DFT results

* gaseous Ir(PF3)2, name: bis(trifluorophosphine)iridium: ωB97M-V//ωB97X-D3(BJ) change in the cation's energy on relaxing from the neutral's geometry -0.74 eV, change in the anion's energy on relaxing from the neutral's geometry -0.76 eV
* thermal ALD of NiSi on Ni/Si-terminated NiSi(111) from NiCp(NO), then SiH2I2, doses: 10 Pa for 2 s then 100 Pa for 10 s, with 5 s purges: a mean-field microkinetic model on r²SCAN+rVV10//rev-vdW-DF2 (worse than guessing on published processes) (remark: this model missed its lab check; the model has no sink for the precursor's carbon, so any that stays limits growth; some by-products' volatility is assumed; saturation is unsure, as dense layers rebuild the surface; no growth of NiSi, with solid Si3N4 favoured; that may be false, as this functional puts deposition too far uphill) net Ni growth per cycle (200 °C) 0.00 atoms/nm², net Si growth per cycle (200 °C) 0.00 atoms/nm²
* gas-phase dissociation SeH(OiPr) → Se(OiPr) + H: B2GP-PLYP-D3(BJ)//ωB97X-D3(BJ) (remark: not checked against measurements) bond dissociation energy at 0 K 2.81 eV
* AlN(10-10) fully covered with Al–NH2 and N–H groups (one adsorbate per top-layer Al or N), band of the N-H stretch of weakly hydrogen-bonded NH bonded to three Al (2 modes per cell) at the reacting site before the step N-H* + HfCl4 → N-HfCl3* + HCl, cell covering 0.9 square nanometres: r²SCAN+rVV10 (remark: rough for a hydrogen-bonded group) anharmonic wavenumber (Morse estimate) 3116 cm-1